Calculated properties

Cs4Pb4Br11Cl (Pm) by r²SCAN0 (remark: doubtful: it includes the strain energy of another functional's geometry) => ΔE_mix vs. Pnma CsPbBr3 and Pnma CsPbCl3 1.966 meV per atom